DFT results

* CoI2 adsorbate on the Co/Si-terminated CoSi2(110) facet: rev-vdW-DF2 closest Co(ads)–Si(surf) contact 2.26 Å, minimum Co(ads)-Co(surf) bond distance 2.71 Å, closest I(ads)–Co(surf) contact 2.60 Å, intramolecular Co–I bond length of the adsorbed species 2.62 Å